trigonal CsNaHgF$_{6}$ (P312, #149); r2SCAN; ab-plane hole mass: 44 m_e
trigonal RbBaDyBr$_{6}$ (P$\bar{3}$1c, #163); r2SCAN+rVV10; ab-plane hole mass: 8.3 m_e; hole effective mass along the c axis: 1.6 m_e
ZnCN2 (I-42d); r2SCAN; ab-plane hole mass: 4.8 m_e; hole effective mass along the c axis: 1.1 m_e
trigonal LiMgCrF$_{6}$ (P$\bar{3}$1c, #163); r2SCAN+U; ab-plane hole mass: 27 m_e; hole effective mass along the c axis: 17 m_e